## CoMnTe2S2 in No. 6
DFT-PBE results
volume per atom: 18.7 Å3/atom

## NiPtCoFe in No. 25, under uniaxial strain of +1.6% in the [010] direction, other dimensions fixed
DFT-PBE results
DOS within ~0.2 eV of EF: 0.994 states/eV per atom
⟨vF⟩: 2.809 10⁵ m/s
DOS spin polarization near EF: -62.60 %
maximum site-projected spin moment: 2.776 Bohr magnetons